First-principles data

Q: What does r2SCAN with HSE06 band edges give for a missing silicon atom in chalcopyrite MgSiAs$_2$ (I$\bar{4}$2d) (remark: further charges may be stable)?
A: The emission linewidth at room temperature for electron capture by the +1 charge state is 0.42 eV.